Simulation summary

amorphous indium-gallium oxide (1:5 In:Ga), Ga atom (bonded to 4 O; 3.47 Å from the defect) at an O vacancy (charge +2; the missing O was bonded to 3 Ga; nearest metals Ga at 1.9 Å, Ga at 1.9 Å, Ga at 2.0 Å, Ga at 3.5 Å and Ga at 3.6 Å) | LAK on r²SCAN geometries (remark: such values missed their lab check; a learned potential made the glass) | gallium-71 quadrupolar coupling C_Q -13.6 MHz